With r2SCAN+rVV10, we obtain for HF on the Si(100)-(2×1):F surface, one F on every dimer atom (molecular adsorption, coverage 0.85 nm⁻²) a surface distortion energy of 0.02 eV, an adsorbate deformation energy of 0.01 eV, an interaction energy (E_int) of the distorted fragments, adsorbate and surface of -0.45 eV, a nonlocal correlation contribution to the adsorption energy (dispersion) of -0.10 eV, a change in zero-point vibrational energy on adsorption of 0.06 eV and a highest harmonic vibrational frequency of the adsorbate of 3887 cm^-1.
Calculations on Ir-site Cd at the energy barrier top for 1/6[11-2] shear on (111) in iridium in Fm-3m, No. 225 with r²SCAN yield a Bader charge on Cd at the site closest to the fault plane of 0.61 e, a d_min(Cd–X) at the site nearest the fault plane, X = any neighboring atom of 2.725 angstrom, a Bader charge of Cd far from the fault of 0.62 e, a dNN(Cd) far from the fault of 2.761 angstrom and a relaxation volume far from the fault of 3.9 Å3.